DFT results

non-crystalline In–Ga–Zn oxide with [In]:[Ga]:[Zn] = 1:1:4, O atom (bonded to 2 Ga and 1 Zn; 2.91 Å from the defect) at an O vacancy (charge 0; the missing O was bonded to 1 Ga and 2 Zn; nearest metals Ga at 1.5 Å, Zn at 1.7 Å, Zn at 1.7 Å, Zn at 3.4 Å and Zn at 3.4 Å) / r2SCAN meta-GGA (remark: not checked against measurements; a learned potential made the glass; with the core hole its sign may differ) / O 1s BE shift (initial state only) vs. mean O BE of the defect-free film 0.02 eV / initial-state contribution to the O 1s binding energy shift, referenced to the same atom with no defect present -0.12 eV
am-InGaZnO₄, O atom (bonded to 1 In, 1 Ga and 1 Zn; 2.69 Å from the defect) at interstitial H (charge -1; as a hydroxyl; nearest metals Zn at 2.4 Å, Zn at 2.5 Å, Ga at 2.5 Å, Ga at 2.5 Å and In at 2.8 Å) / r2SCAN meta-GGA (remark: not checked against measurements; a learned potential made the glass; metals trap two of the electrons, and in HSE06 such forms are almost never as stable as charge +1; without the cell's charged background, about 0.2 eV higher per unit of positive charge; with the core hole its sign may differ) / O 1s BE shift (initial state only) vs. mean O BE of the defect-free film -0.14 eV / initial-state contribution to the O 1s binding energy shift, referenced to the same atom with no defect present -0.12 eV
non-crystalline In–Ga–Zn oxide with [In]:[Ga]:[Zn] = 1:3:6, O atom (bonded to 1 In, 1 Ga and 1 Zn; 3.00 Å from the defect) at interstitial H (charge -1; as a hydroxyl; nearest metals Ga at 2.4 Å, Zn at 2.6 Å, In at 2.7 Å, In at 2.7 Å and Zn at 3.0 Å) / r2SCAN meta-GGA (remark: not checked against measurements; a learned potential made the glass; metals trap two of the electrons, and in HSE06 such forms are almost never as stable as charge +1; without the cell's charged background, about 0.2 eV higher per unit of positive charge; with the core hole its sign may differ) / O 1s BE shift (initial state only) vs. mean O BE of the defect-free film -0.54 eV / initial-state contribution to the O 1s binding energy shift, referenced to the same atom with no defect present 0.13 eV
non-crystalline In–Ga–Zn oxide with [In]:[Ga]:[Zn] = 5:1:6, O atom (bonded to 3 In and 1 Zn; 3.15 Å from the defect) at an O vacancy holding one H (charge +1; as H on metal; the missing O was bonded to 1 In and 3 Zn; nearest metals Zn at 1.8 Å, In at 2.1 Å, Zn at 2.4 Å, Zn at 2.4 Å and In at 3.6 Å) / r2SCAN meta-GGA (remark: not checked against measurements; a learned potential made the glass; without the cell's charged background, about 0.2 eV higher per unit of positive charge; with the core hole its sign may differ) / O 1s BE shift (initial state only) vs. mean O BE of the defect-free film 0.48 eV / initial-state contribution to the O 1s binding energy shift, referenced to the same atom with no defect present 0.07 eV
am-Ga₂O₃, O atom (bonded to 3 Ga; 3.95 Å from the defect) (the lower in shift of 2 such) at an O vacancy holding one H (charge +1; as H on metal; the missing O was bonded to 4 Ga; nearest metals Ga at 1.8 Å, Ga at 2.1 Å, Ga at 2.2 Å, Ga at 2.3 Å and Ga at 3.4 Å) / r2SCAN meta-GGA (remark: not checked against measurements; a learned potential made the glass; without the cell's charged background, about 0.2 eV higher per unit of positive charge; with the core hole its sign may differ) / O 1s BE shift (initial state only) vs. mean O BE of the defect-free film 0.42 eV / initial-state contribution to the O 1s binding energy shift, referenced to the same atom with no defect present 0.04 eV